Calculated properties

Calculations on FeNiO2 (space group P2/m) with LDA yield a magnetic moment of 0.0 μB/atom.

Calculations on Co6 Fe1 Mn1 (space group P4/mmm, no. 123) with PBEsol yield a density of states at the Fermi level of 1.710 states/eV per atom, a spin polarisation near the Fermi level of 14.08 % and a largest spin moment on one atom of 2.418 μB.

Calculations on Zn2SSe (space group P-4m2) with PBEsol yield a static dielectric constant of 10.

With PBE+D3(BJ), we obtain for Br1 F4 N1 Sn2 (space group Pmmm, no. 47) a volume of 22 Å³/atom.